Compound & Space group & Case & Theory & Remark & Rh 3d core-level binding energy shift relative to substitutional Rh on the C site in charge state +1 [eV] & Initial-state contribution to the Rh 3d core-level shift relative to substitutional Rh on the C site in charge state +1 [eV] & Final-state component of the Rh 3d CLS (vs. Rh_C with q = +1) [eV] \\
\hline
cubic carbon & Fd$\bar{3}$m & substitutional Rh, charge -1, atom: Rh with 10 C at 1.82 to 2.56 Å, part of the defect & r²SCAN ΔSCF & such values missed their lab check, which had only other elements; the ground state's spin is unsure; one k-point can split like atoms by about 0.3 eV & -3.78 & -3.89 & 0.11 \\